With HSE06, we obtain for a Si vacancy with added 3 H near the interface of SiO2 on 4H-SiC(11-20) (d = 2.3 Å into 4H-SiC from interface 1) (remark: one site in one model; not checked against measurements) a binding energy (positive if bound) relative to 3 free H atoms (Fermi level at the CBM of 4H-SiC) of 11.64 eV.